Simulation summary

r²SCAN run on interstitial oxygen in amorphous gallium zinc oxide (Ga:Zn = 5:1), q = -1, d(O–Ga) = 1.88, 1.97 Å, d(O–Zn) = 2.09 Å (remark: a learned potential made the glass) finished: Bader effective charge of that O = -1.13 e